HSE06 hybrid DFT run on zinc-blende GaSb [F-43m] finished: calculated band gap = 0.82 eV; vs expt.: band gap 0.75 eV (zincblende, 300 K, direct)
HSE06 hybrid DFT run on Pb3O4 [P21/c] finished: calculated band gap = 3.03 eV; vs expt.: Pb3O4 (red lead, P42/mbc): band gap 2.25 eV
LAK run on TiRuCu2 [P4/mmm] finished: calculated band gap = 0.00 eV
evGW0@PBEsol run on Sc2AlN3 [P-3m1], -1% biaxial strain in the (0001) plane finished: calculated band gap = 1.58 eV
SOGGA11 run on Mg3AgCu2 [P4/mmm] finished: calculated band gap = 0.00 eV
HSEsol run on NdPdGa6 [P4/mmm] finished: calculated band gap = 0.00 eV
HSE06 hybrid DFT run on tetragonal YNbO4 [I41/a] finished: calculated band gap = 5.59 eV; vs expt.: YNbO4 (C2/c): optical gap 4.3 eV (luminescence excitation spectrum)
HSE06 hybrid DFT run on full-Heusler MnFe2Si, +2.4% shear strain between [110] and [001] finished: calculated band gap = 0.00 eV
r2SCAN meta-GGA run on AlB4N5 [Imm2] finished: calculated band gap = 3.88 eV
r2SCAN-L run on CdSnS2 [Amm2], on the lattice of PbSnS2 finished: calculated band gap = 0.00 eV
r2SCAN meta-GGA run on RbKAgRhH6 [P3m1] finished: calculated band gap = 2.58 eV
DFT-LDA run on TiMoN [Pmn21] finished: calculated band gap = 0.00 eV